DFT results

crystal & symmetry & case & method & remark & result \\
\hline
a-InZnO (In:Zn = 1:3) & - & O atom (neighbours Zn at 1.91 Å (which has 4 O), Zn at 1.96 Å (4 O), In at 2.07 Å (4 O); 4.51 Å from the defect) at an O vacancy holding one H (charge 0; as H on metal; the missing O was bonded to 2 In and 2 Zn; nearest metals In at 2.0 Å, Zn at 2.1 Å, Zn at 2.3 Å, In at 2.6 Å and Zn at 2.7 Å) & LAK on r2SCAN geometries & a learned potential made the glass; it may ionize in a larger cell; this form is never the stable one in HSE06 & net s spin on the atom (in its PAW sphere) 0.006 electrons; net p spin on the atom (in its PAW sphere) 0.063 electrons \\
fluorinated (-111) facet of m-HfO2 (θ_F = 18.3 nm⁻²) & - & surface Hf atom (bonded to 7 O and F; 5.5 Å below the adsorbate-free surface's top heavy atom) beside intact adsorbed InMe3, at a coverage of 0.76/nm² & r2SCAN+rVV10 & the surface is metastable, as it has a lower form; partly dissociated, with a bond stretched by over 18%; at best metastable, as a reacted form is lower; a bond of the surface opens & shortest bond length Hf-O 2.05 Å; longest bond length Hf-O 2.22 Å; bond length Hf-F 2.51 Å \\
wurtzite GaN & - & gold-for-gallium substitution, charge 0, spin 1, about Cs symmetry, nucleus: Ga with 4 N at 1.93 to 1.95 Å, 3.32 Å from the atom with the most spin, mean of 2 alike & DD-PBE0 on HSE06 geometries & the ground state is unsure; the isotropic part lacks core polarization & isotropic ⁶⁹Ga hyperfine coupling a -27.7 MHz; axial ⁶⁹Ga hyperfine coupling b (A∥ = a + 2b) -0.60 MHz \\
diamond cubic Si & Fd-3m & Zn on Si's site next to interstitial Cu, net spin 1 μB at charge 0 and 0 μB at charge -1 & HISS & from an extrapolated curve; such barriers missed their lab check, and real ones can be far lower & classical capture barrier from the configuration-coordinate curves (hole capture at charge -1) 0.40 eV \\
the aqueous cleavage of the Si-O bond of Si(OH)2-O in the ring Si(OH)2O(SiH2O)4 (a cluster model of SiO2) by F⁻ with NH4⁺ & - & 3 further explicit waters, etchant at 1 mol/L, its parts already together, associative path & LC-ωPBE-D3(BJ)/SMD//B3LYP-D4 & this method missed its lab check & Gibbs energy of the reactant complex relative to the separated reactants (25 °C) 4.6 kJ/mol; Gibbs energy of the first transition state relative to the separated reactants (Si-F forms, 25 °C) 38.9 kJ/mol; Gibbs energy of the intermediate relative to the separated reactants (adduct, 25 °C) 19.3 kJ/mol; Gibbs energy of the second transition state relative to the separated reactants (Si-O breaks, 25 °C) 62.5 kJ/mol; Gibbs energy of the product complex relative to the separated reactants (25 °C) 31.9 kJ/mol \\
CH3O adsorbed on Mo(110) precovered with 2.9 (CH3)3CN per nm² & - & 1.75 nm² cell & r2SCAN+rVV10//rev-vdW-DF2 & the same calculation in rev-vdW-DF2 missed its lab check on clean surfaces; the clean surface's cell may differ in width & change in adsorption energy from the clean surface (positive if weaker) 0.30 eV \\
GaAs & F-43m & Si on Ga's site at the perfect screw dislocation, Burgers vector 1/2⟨110⟩, line along ⟨110⟩, core structure: glide set, reconstructed with a double period, one defect per 16.0 Å of line & r2SCAN meta-GGA & - & distance from Si to its nearest atom (in the bulk, charge +1) 2.40 Å; Löwdin charge of Si (in the bulk, charge +1) 0.38 e \\
amorphous In-Ga-Zn-O (In:Ga:Zn = 2:1:2) & - & In atom (bonded to 5 O; 3.71 Å from the defect) at an O vacancy (charge +2; the missing O was bonded to 3 In; nearest metals In at 2.3 Å, In at 2.4 Å, In at 2.5 Å, Zn at 3.2 Å and In at 3.4 Å) & LAK on r2SCAN geometries & such values missed their lab check, which had only other elements; a learned potential made the glass; includes a lasting rearrangement of the glass & quadrupole coupling C_Q of ¹¹⁵In -150 MHz \\